Calculated properties

Calculations on the band of the Si-O stretch of OH bonded to Si (mixed with the motion of the slab's own bonds; the higher in wavenumber of 2 such; one mode per cell) at the reacting site after the step O-H* + MoOCl4 → O-MoOCl3* + HCl on α-cristobalite SiO2(101) with 4.9 single silanols per nm² (1.6 nm² cell) with r²SCAN+rVV10 (remark: not checked against measurements; the product may have lower forms) yield an infrared intensity (per cell, field normal to the surface) of 200 km/mol.

Calculations on the band of the antisymmetric Ge-H stretch of GeH3 bonded to Ge (4 modes per cell) at the reacting site after the step Ge2H6(g) → GeH3* + GeH3* (at the two atoms of one dimer (bare Ge and bare Ge)) on otherwise H-covered Si(001)-2×1 (2.4 nm² cell) with r²SCAN+rVV10 (remark: not checked against measurements; this method's intensities are noisy on Si and Ge, and weak ones by twofold or more; the product may have lower forms) yield an infrared intensity (per cell, field normal to the surface) of 23 km/mol.